Hf9Mo4Co (space group P63/mmc), (10-13) surface, no spin by r²SCAN → surface energy 2.32 J/m²
Ga3FeMn2 (space group Cmce), (010)-oriented surface by r²SCAN → surface energy 1.43 J/m²
HgCuAgSiTe4 (space group I-4), (103)-oriented surface by r²SCAN → surface energy 0.32 J/m²
scheelite-type VYO4 (space group I41/a), (114)-oriented surface by r²SCAN → surface energy 1.00 J/m²